DFT results

[PBE+D3(BJ)] BiSb3Te6 in Cm: average spacing between neighboring layers = 9.982 Å
[PBE0@PBE] HfZrO4 in P21/m, (010) face, 3.6-Å-thick slab: theoretical minimum vertical band gap = 6.243 eV
[GGA-PBEsol] RuTe2, thin (010)-oriented layer, ~13 Å thick, outermost Te replaced by Se: VBM depth below vacuum = 4.89 eV
[GGA-PBE] CaAlSi, (11-20) film, about 10 Å thick (on the ordered crystal's own axes), with Mg for the outermost Ca: mean NN distance = 2.665 Å, vertical distance between the top and bottom atoms = 8.787 Å, distance from a substituent to the closest unsubstituted atom of the slab = 2.822 Å
[AM05] CoPd3 in Pm-3m, (111) face, 6.7-Å-thick slab: electron work function = 4.96 eV
[r²SCAN] InGa2AlAs3N in Cm: average volume per atom = 20.7 Å³/atom
[SevenNet-0 (machine-learned potential)] Ta2NbAl9 in C2/m: ΔHf = -0.35 eV atom⁻¹
[GGA-PBEsol] KNa4Cl5 in Immm, neutral vacancy on the Cl sublattice (site 3 of 3), relative to the pure elements, supercell of 30 atoms: energy of formation = 4.31 eV
[r²SCAN] PdSeS in P213 (remark: doubtful: the average over energy may be far from the value at the Fermi level itself, and can even change the other way): density of states within about 0.4 eV of the Fermi energy = 0.536 states/eV per atom
[GGA-PBEsol] In2AlGaO6 in P-6m2, neutral vacancy on the O sublattice (next to 3 Ga), relative to the pure elements, supercell of 30 atoms: energy of formation = 4.38 eV
[GGA-PBE] HfSnS4 in Imma, (110) face, 5.1-Å-thick slab: electron affinity χ = 4.87 eV
[GGA-PBE] CsRb in P4/mmm, (100) face, 13.9-Å-thick slab: density of states within about 0.2 eV of the Fermi energy = 1.140 states/eV per atom
[GGA-PBEsol] SnCSi6 in R3m, (11-20) surface, 7.5 Å film: density of states within about 0.2 eV of the Fermi energy = 0.211 states/eV per atom
[GGA-PBE] HfZrSe2Te2 in Pm, 2D sheet, 1 layer thick: electron work function = 4.66 eV
[GGA-PBEsol] MoIr3 in Pm-3m, (111) surface, 4.4 Å film: theoretical E_gap = 0.00 eV
[SevenNet-l3i5 (machine-learned potential)] HfZr3O8 in Pmm2, substitutional F impurity at the O site (site 6 of 6), substitution level 1/16: substitution energy = 0.35 eV